Ba2HgSb2 in Cmc21, #36; r2SCANh; computed widest gap near the Fermi level 0.676 eV; computed gap between filled and empty levels 0.676 eV
La2PdAl6 in P-3m1, (10-10) surface, 10.5 Å film; HISS; density of states within about 0.2 eV of the Fermi level 0.335 states/eV per atom
Ga2TeS, neutral S vacancy in a sheet, 48-atom cell; GGA-PBEsol; computed widest gap near the Fermi level 0.637 eV; computed gap between filled and empty levels 0.637 eV
Ag2MnCr2S6 in C2/m, #12, (010) surface, slab thickness = 5.1 Å; r2SCAN+rVV10 (remark: doubtful: the run may have ended in a false, metastable or unconverged electronic or spin state); largest spin moment on one atom 3.399 μB
Mg2PdGa8 in Cmmm, #65; optB88-vdW; density of states within about 0.4 eV of the Fermi level 0.363 states/eV per atom
LaAu2GaSi in P4/nmm, #129, (100) surface, slab thickness = 10.8 Å; PBEsol+D3(BJ) (remark: doubtful: it includes the strain energy of another functional's geometry); surface energy 1.81 J/m2
Ni3In in P63/mmc, #194, substitutional rhodium impurity at the indium site, on 1 of 6 sublattice sites; BLYP (remark: doubtful); net spin moment of the cell 3.466 μB
MnCoFe6Pt2Ni6 in Cm, #8; HSE06; density of states within about 0.4 eV of the Fermi level 0.347 states/eV per atom; spin polarisation near the Fermi level -44.23 %; largest spin moment on one atom 3.876 μB
Ba4IrCuZn2 in P-6m2, #187, (11-20) surface, slab thickness = 4.4 Å; HSEsol (remark: doubtful: it includes the strain energy of another functional's geometry); surface energy 0.47 J/m2
HfZrRuCo in F-43m, #216, (110) surface, slab thickness = 9.0 Å; GGA-PBEsol; work function 4.18 eV
Y2Zn2In in P4/mbm, #127, substitutional lanthanum impurity at the yttrium site, on 1 of 12 sublattice sites; HSE06; density of states within about 0.4 eV of the Fermi level 0.572 states/eV per atom
SiBi4Te7 in P-3m1; GFN1-xTB (tight binding); shear modulus (Hill average) 11.86 GPa; Young's modulus (Hill average) 33.52 GPa; elastic constant C11 76.86 GPa; elastic constant C12 52.95 GPa; elastic constant C13 60.40 GPa; elastic constant C33 83.55 GPa
MgPb3S3Se in Cm; r²SCAN; mean electron mass 0.26 m_e
RuIrPd in P3m1, #156, (11-20) surface, slab thickness = 6.8 Å; r2SCAN+SOC; density of states within about 0.2 eV of the Fermi level 1.256 states/eV per atom
Ba5SrTiO8 in Immm; rigid-ion Morse (force field); elastic Debye temperature 315.1 K
YMnC2 in P63/mmc, #194, (11-20) surface, slab thickness = 6.7 Å; PET-OMat-S (machine-learned potential); surface energy 1.64 J/m2
Mg5CdGa2 in Amm2; r²SCAN; energy of formation -0.09 eV/atom
AsP3 in Pm, #6, free-standing 2D crystal, 4L; LDA (remark: doubtful); work function 4.52 eV
β-strontium orthosilicate in P21/c, #14, substitutional ruthenium impurity at the strontium site (17-fold site), on 1 of 8 sublattice sites; r²SCAN; substitution energy 8.02 eV
BaTiBi3 in P63/mmc, (10-10) surface, 19.5 Å film; r2SCAN+rVV10; density of states within about 0.2 eV of the Fermi level 0.549 states/eV per atom
ZrTiO4 (zirconium titanate) in P-421m, #113, (100) surface, slab thickness = 9.4 Å; GGA-PBEsol; ionization energy 7.45 eV
K2AlF6 in P-3m1, (11-20) surface, 11.2 Å film; r2SCAN+D3(BJ)-ATM (remark: doubtful: a missing or small moment may come from starting with too little spin, or none); density of states within about 0.2 eV of the Fermi level 1.342 states/eV per atom
Ca3Ir4Sn4 in I-43m, #217; GGA-PBEsol; energy of formation -0.48 eV/atom
In2GaTe3 in P-3m1, #164; LAK; density of states within about 0.4 eV of the Fermi level 0.414 states/eV per atom